DFT results

Crystal	Case	Method	Remark	Result
bare ruthenium(0001)	reaction [C6H15O3Si]* + HfI4 → I* + [C6H15O3Si]HfI3* at a full inhibitor layer of trimethoxy(propyl)silane (bound by Si(nPr)(OMe)3 → SiC6H15O3* + ½ H2; 1.9 per nm²), surface cell area 1.57 nm²	optB88-vdW//r²SCAN+rVV10	not checked against measurements; the top may be a constrained point on the way into the layer	transition-state energy referenced to the reactants at infinite separation -0.72 eV
a-Al2O3 slab with 7.2 surface OH per nm²	reaction [C2H3O2]* + Ru(tmm)(CO)3 → [C2H3O2]Ru(tmm)(CO)2* + CO (Ru(tmm)(CO)3 = tricarbonyl(trimethylenemethane)ruthenium) at a full inhibitor layer of acetic acid (bound by AcOH + OH* → C2H3O2* + H2O; 5.4 per nm²), less one molecule per cell,, surface cell area 1.11 nm²	r²SCAN+rVV10	not checked against measurements; an unconfirmed saddle; one patch of a glass that a learned potential made; the reference layer relaxed to a lower form; the slab has a lower form	transition-state energy referenced to the reactants at infinite separation 1.36 eV; transition-state energy relative to the adsorbed state 1.92 eV
amorphous SiO2 with 4.1 OH per nm²	reaction [C6H4N3]* + Ru(EtCp)2 → EtCp* + [C6H4N3]Ru(EtCp) (Ru(EtCp)2 = bis(ethylcyclopentadienyl)ruthenium) at a full inhibitor layer of benzotriazole (bound by benzotriazole + OH* → C6H4N3* + H2O; 2.1 per nm²), 1.45 nm² cell	rev-vdW-DF2//r²SCAN+rVV10	not checked against measurements; a higher saddle may lie on the way; from a constrained structure, not a true saddle; one patch of a glass that a learned potential made; the slab has a lower form	transition-state energy referenced to the reactants at infinite separation 3.39 eV; transition-state energy relative to the adsorbed state 4.35 eV
bare W(110)	reaction MoCl5 → MoCl4* + Cl* at a full inhibitor layer of trimethoxy(propyl)silane (bound by Si(nPr)(OMe)3 → SiC5H13O2* + CH2O* + ½ H2; 2.0 per nm²), 1.48 nm² cell	rev-vdW-DF2//r²SCAN+rVV10	not checked against measurements; an unconfirmed saddle; the reference layer relaxed to a lower form	transition-state energy referenced to the reactants at infinite separation -1.59 eV; transition-state energy relative to the adsorbed state 0.79 eV; TS energy on the inhibited surface relative to that on the uninhibited surface, each at its best site 4.55 eV
a-Si3N4 with 4.3 NH2/nm² and 4.3 NH/nm²	reaction RuO4 → RuO4* (in which the surface's Si-N bond parts) at a full inhibitor layer of pivalic acid (bound by tBuCOOH + NH2* → C5H9O2* + NH3; 3.4 per nm²), less one molecule per cell,, surface cell area 1.16 nm²	rev-vdW-DF2//r²SCAN+rVV10	not checked against measurements; from a constrained structure, not a true saddle; its edge-sharing tetrahedra may be unusually reactive; one patch of a glass that a learned potential made; the slab has a lower form	transition-state energy referenced to the reactants at infinite separation 5.88 eV; transition-state energy relative to the adsorbed state 6.47 eV; TS energy on the inhibited surface relative to that on the uninhibited surface, each at its best site 5.55 eV
clean TiN(100)	reaction [C5H9O2]* + Ru(EtCp)2 → EtCp* + [C5H9O2]Ru(EtCp)* (Ru(EtCp)2 = bis(ethylcyclopentadienyl)ruthenium) at a full inhibitor layer of pivalic acid (bound by tBuCOOH → C5H9O2* + ½ H2; 3.9 per nm²), less one molecule per cell,, surface cell area 1.78 nm²	optB88-vdW//r²SCAN+rVV10	not checked against measurements; a lower path may exist; a structure isn't fully relaxed; from a constrained structure, not a true saddle	transition-state energy referenced to the reactants at infinite separation 6.69 eV
amorphous Si2N2O	reaction Si-N + NH3 → Si-NH2 + H-N of one molecule with one Si-N bond, mean over 3 typical bonds	r²SCAN on r²SCAN+rVV10 geometries	barely checked against measurements; a learned potential made the glass; probably about 0.2 eV too low, to judge by coupled cluster on molecules; at some sites the attacked bond doesn't fully break; at some sites a higher saddle may lie on the way	saddle-point energy (isolated molecule + pristine glass taken as zero) 3.04 eV
a-HfO2 slab with 6.7 surface OH per nm²	reaction C6H11O* + H2 → C6H12O + H* at a full inhibitor layer of 3-hexyne (bound by hexyne + H* → C6H11*; 2.5 per nm²), surface cell area 1.19 nm²	HSE06-D3(BJ)//r²SCAN+rVV10	r2SCAN+rVV10 missed its lab check on layers' densities and losses; a lower path may exist; one patch of a glass that a learned potential made; the reference surface relaxed to a lower form	transition-state energy referenced to the reactants at infinite separation 1.50 eV